Calculated properties

| Formula | Space group | Case | Theory | Remark | Result |
|---|---|---|---|---|---|
| β-gallium oxide | C2/m, #12 | beryllium-for-gallium substitution complexed with a magnesium-for-gallium substitution (BeGa–MgGa), most stable geometry for each charge state | r²SCAN | the pair may not be bound; not checked against measurements | relaxation volume for q = -2, EF at the VBM -3.0 Å3; defect relaxation volume in charge state -2 at EF = E_CBM -17.5 Å3; change in formation energy per unit tensile biaxial strain in the (001) plane for charge state -2 with the Fermi level at the valence band maximum 37 meV/%; strain sensitivity of the charged-state formation energy at the VBM, q = -2, uniaxial tensile stress along [100], signed per unit tensile strain -11 meV/% |
| sapphire (alumina) | - | carbon-for-aluminum substitution complexed with a lanthanum-for-aluminum substitution (CAl–LaAl), most stable geometry for each charge state | DD-r²SCAN | not checked against measurements | relaxation volume for q = +1, EF at the VBM 19.6 Å3; defect relaxation volume in charge state +1 at EF = E_CBM 27.7 Å3; change in formation energy per unit tensile biaxial strain in the (001) plane for charge state +1 with the Fermi level at the valence band maximum -436 meV/%; rate of change of the formation energy with uniaxial-stress tensile strain along [100], q = +1, Fermi energy at the valence band edge, lowest value over orientations -190 meV/%; maximum strain derivative of the defect formation energy over orientations, uniaxial tension along [100], charge state +1, Fermi level at the VBM -123 meV/% |